First-principles data

r²SCAN run on SnCuSr (space group P-6m2, #187) finished: Sr 4d projected DOS at the Fermi level (states/eV per Sr atom) = 0.31, Cu 3d projected DOS at the Fermi level (states/eV per Cu atom) = 0.11, Sn 5s projected DOS at the Fermi level (states/eV per Sn atom) = 0.015, Sn 5p projected DOS at the Fermi level (states/eV per Sn atom) = 0.72
r²SCAN run on Zn₄Cu₃Pt₂ (space group C2/m, #12) finished: Pt 5d projected DOS at the Fermi level (states/eV per Pt atom) = 0.18, Cu 3d projected DOS at the Fermi level (states/eV per Cu atom) = 0.076, Zn 3d projected DOS at the Fermi level (states/eV per Zn atom) = 0.007
r²SCAN run on Au₂PtSr₂ (space group C2/m, #12) finished: Sr 4d projected DOS at the Fermi level (states/eV per Sr atom) = 0.29, Pt 5d projected DOS at the Fermi level (states/eV per Pt atom) = 0.20, Au 5d projected DOS at the Fermi level (states/eV per Au atom) = 0.055
r2SCAN+U+rVV10 run on CuAgK₂Cl₆ (space group C2/m, #12) finished: Ag 4d projected DOS at the Fermi level (states/eV per Ag atom) = 0.33, Cu 3d projected DOS at the Fermi level (states/eV per Cu atom) = 0.099, Cl 3p projected DOS at the Fermi level (states/eV per Cl atom) = 0.14
r2SCAN+rVV10 run on CuPdCe₂Sb₄ (space group P-4m2, #115) finished: Ce 5d projected DOS at the Fermi level (states/eV per Ce atom) = 0.41, Ce 4f projected DOS at the Fermi level (states/eV per Ce atom) = 1.23, Pd 4d projected DOS at the Fermi level (states/eV per Pd atom) = 0.28, Cu 3d projected DOS at the Fermi level (states/eV per Cu atom) = 0.075, Sb 5s projected DOS at the Fermi level (states/eV per Sb atom) = 0.028, Sb 5p projected DOS at the Fermi level (states/eV per Sb atom) = 0.36
r2SCAN+rVV10 run on ZrTe₄ (space group P4/mcc, #124) finished: Zr 4d projected DOS at the Fermi level (states/eV per Zr atom) = 0.55, Te 5s projected DOS at the Fermi level (states/eV per Te atom) = 0.007, Te 5p projected DOS at the Fermi level (states/eV per Te atom) = 0.15
r²SCAN run on Pd₅SrSi₂ (space group Immm, #71) finished: Sr 4d projected DOS at the Fermi level (states/eV per Sr atom) = 0.35, Pd 4d projected DOS at the Fermi level (states/eV per Pd atom) = 0.24, Si 3p projected DOS at the Fermi level (states/eV per Si atom) = 0.49
r²SCAN run on Sc₃P₂ (space group Pnma, #62) finished: Sc 3d projected DOS at the Fermi level (states/eV per Sc atom) = 0.99, P 3p projected DOS at the Fermi level (states/eV per P atom) = 0.076
r²SCAN run on PuGe₂ (space group I4₁/amd, #141) finished: Pu 6d projected DOS at the Fermi level (states/eV per Pu atom) = 0.40, Pu 5f projected DOS at the Fermi level (states/eV per Pu atom) = 1.08, Ge 4s projected DOS at the Fermi level (states/eV per Ge atom) = 0.025, Ge 4p projected DOS at the Fermi level (states/eV per Ge atom) = 0.15
r²SCAN run on ScHfS3 (space group P-6c2) finished: Sc 3d projected DOS at the Fermi level (states/eV per Sc atom) = 0.46, Hf 5d projected DOS at the Fermi level (states/eV per Hf atom) = 0.37, S 3p projected DOS at the Fermi level (states/eV per S atom) = 0.065
r2SCAN+U run on olivine nickel(III) phosphate finished: Ni 3d projected DOS at the Fermi level (states/eV per Ni atom) = 0.18, P 3p projected DOS at the Fermi level (states/eV per P atom) = 0.006, O 2p projected DOS at the Fermi level (states/eV per O atom) = 0.16
r²SCAN run on Cu₂Pd₃Fe (space group Cmmm, #65) finished: Fe 3d projected DOS at the Fermi level (states/eV per Fe atom) = 1.08, Pd 4d projected DOS at the Fermi level (states/eV per Pd atom) = 0.25, Cu 3d projected DOS at the Fermi level (states/eV per Cu atom) = 0.14
r²SCAN run on NiPSe (space group P2₁/c, #14) finished: Ni 3d projected DOS at the Fermi level (states/eV per Ni atom) = 0.70, P 3p projected DOS at the Fermi level (states/eV per P atom) = 0.38, Se 4p projected DOS at the Fermi level (states/eV per Se atom) = 0.28
r²SCAN run on Au₁₄CrGe (space group Amm2, #38) finished: Cr 3d projected DOS at the Fermi level (states/eV per Cr atom) = 0.55, Au 5d projected DOS at the Fermi level (states/eV per Au atom) = 0.096, Ge 4s projected DOS at the Fermi level (states/eV per Ge atom) = 0.078, Ge 4p projected DOS at the Fermi level (states/eV per Ge atom) = 0.58
r²SCAN run on LaNiGa (space group C2/m) finished: La 5d projected DOS at the Fermi level (states/eV per La atom) = 0.62, La 4f projected DOS at the Fermi level (states/eV per La atom) = 0.064, Ni 3d projected DOS at the Fermi level (states/eV per Ni atom) = 0.35, Ga 4s projected DOS at the Fermi level (states/eV per Ga atom) = 0.029, Ga 4p projected DOS at the Fermi level (states/eV per Ga atom) = 0.26
r²SCAN run on AlAgAu₂ (space group P4/mmm, #123) finished: Au 5d projected DOS at the Fermi level (states/eV per Au atom) = 0.072, Ag 4d projected DOS at the Fermi level (states/eV per Ag atom) = 0.044, Al 3p projected DOS at the Fermi level (states/eV per Al atom) = 0.27
r²SCAN run on RuCoCr (space group P2₁/m, #11) finished: Cr 3d projected DOS at the Fermi level (states/eV per Cr atom) = 0.87, Co 3d projected DOS at the Fermi level (states/eV per Co atom) = 0.76, Ru 4d projected DOS at the Fermi level (states/eV per Ru atom) = 0.50
r²SCAN run on Sc₃Y₂S₆ (space group C2/m, #12) finished: Y 4d projected DOS at the Fermi level (states/eV per Y atom) = 0.61, Sc 3d projected DOS at the Fermi level (states/eV per Sc atom) = 0.91, S 3p projected DOS at the Fermi level (states/eV per S atom) = 0.066
r²SCAN run on Ti2Te (space group Pnnm) finished: Ti 3d projected DOS at the Fermi level (states/eV per Ti atom) = 0.87, Te 5s projected DOS at the Fermi level (states/eV per Te atom) = 0.007, Te 5p projected DOS at the Fermi level (states/eV per Te atom) = 0.066
r²SCAN run on Al₉Pd₃Ca₂ (space group C2/c, #15) finished: Ca 3d projected DOS at the Fermi level (states/eV per Ca atom) = 0.26, Pd 4d projected DOS at the Fermi level (states/eV per Pd atom) = 0.064, Al 3p projected DOS at the Fermi level (states/eV per Al atom) = 0.14
r²SCAN run on Y3Pt12Sn (space group P4/mmm) finished: Y 4d projected DOS at the Fermi level (states/eV per Y atom) = 0.18, Pt 5d projected DOS at the Fermi level (states/eV per Pt atom) = 0.66, Sn 5s projected DOS at the Fermi level (states/eV per Sn atom) = 0.031, Sn 5p projected DOS at the Fermi level (states/eV per Sn atom) = 0.22
r²SCAN run on Pt₂Pd₃Y (space group R-3m, #166) finished: Y 4d projected DOS at the Fermi level (states/eV per Y atom) = 0.20, Pd 4d projected DOS at the Fermi level (states/eV per Pd atom) = 0.40, Pt 5d projected DOS at the Fermi level (states/eV per Pt atom) = 0.87
r2SCAN+U run on BiMn7O12 (space group C2/m) finished: Bi 6s projected DOS at the Fermi level (states/eV per Bi atom) = 0.001, Bi 6p projected DOS at the Fermi level (states/eV per Bi atom) = 0.006, Mn 3d projected DOS at the Fermi level (states/eV per Mn atom) = 0.20, O 2p projected DOS at the Fermi level (states/eV per O atom) = 0.091
r²SCAN run on Zn₂LaP₂ (space group P-3m1, #164) finished: La 5d projected DOS at the Fermi level (states/eV per La atom) = 0.98, La 4f projected DOS at the Fermi level (states/eV per La atom) = 0.14, Zn 3d projected DOS at the Fermi level (states/eV per Zn atom) = 0.012, P 3p projected DOS at the Fermi level (states/eV per P atom) = 0.15
r²SCAN run on In₆Ni₄Ba (space group I-42m, #121) finished: Ba 5d projected DOS at the Fermi level (states/eV per Ba atom) = 0.43, Ni 3d projected DOS at the Fermi level (states/eV per Ni atom) = 0.48, In 5s projected DOS at the Fermi level (states/eV per In atom) = 0.029, In 5p projected DOS at the Fermi level (states/eV per In atom) = 0.34
r²SCAN run on Mn₁₂Ho₂P₇ (space group P-6, #174) finished: Ho 5d projected DOS at the Fermi level (states/eV per Ho atom) = 0.47, Mn 3d projected DOS at the Fermi level (states/eV per Mn atom) = 0.70, P 3p projected DOS at the Fermi level (states/eV per P atom) = 0.10
r²SCAN run on Zn₆CuFe (space group P4/mmm, #123) finished: Fe 3d projected DOS at the Fermi level (states/eV per Fe atom) = 0.84, Cu 3d projected DOS at the Fermi level (states/eV per Cu atom) = 0.085, Zn 3d projected DOS at the Fermi level (states/eV per Zn atom) = 0.008
r²SCAN run on AlGaCuNi (space group F-43m, #216) finished: Ni 3d projected DOS at the Fermi level (states/eV per Ni atom) = 0.26, Cu 3d projected DOS at the Fermi level (states/eV per Cu atom) = 0.061, Ga 4s projected DOS at the Fermi level (states/eV per Ga atom) = 0.043, Ga 4p projected DOS at the Fermi level (states/eV per Ga atom) = 0.23, Al 3p projected DOS at the Fermi level (states/eV per Al atom) = 0.17
r²SCAN run on Ti8C3P2N3 (space group P-3m1) finished: Ti 3d projected DOS at the Fermi level (states/eV per Ti atom) = 0.48, C 2p projected DOS at the Fermi level (states/eV per C atom) = 0.057, P 3p projected DOS at the Fermi level (states/eV per P atom) = 0.13, N 2p projected DOS at the Fermi level (states/eV per N atom) = 0.078
r²SCAN run on Pt2SnSe3 (space group P-3m1) finished: Pt 5d projected DOS at the Fermi level (states/eV per Pt atom) = 0.41, Sn 5s projected DOS at the Fermi level (states/eV per Sn atom) = 0.038, Sn 5p projected DOS at the Fermi level (states/eV per Sn atom) = 0.83, Se 4p projected DOS at the Fermi level (states/eV per Se atom) = 0.31
r²SCAN run on SnPtCuS₄ (space group Imma, #74) finished: Cu 3d projected DOS at the Fermi level (states/eV per Cu atom) = 0.11, Pt 5d projected DOS at the Fermi level (states/eV per Pt atom) = 0.79, Sn 5s projected DOS at the Fermi level (states/eV per Sn atom) = 0.093, Sn 5p projected DOS at the Fermi level (states/eV per Sn atom) = 0.042, S 3p projected DOS at the Fermi level (states/eV per S atom) = 0.27
r2SCAN+rVV10 run on hafnium ditelluride (space group P6₃mc, #186) finished: Hf 5d projected DOS at the Fermi level (states/eV per Hf atom) = 0.27, Te 5s projected DOS at the Fermi level (states/eV per Te atom) = 0.004, Te 5p projected DOS at the Fermi level (states/eV per Te atom) = 0.056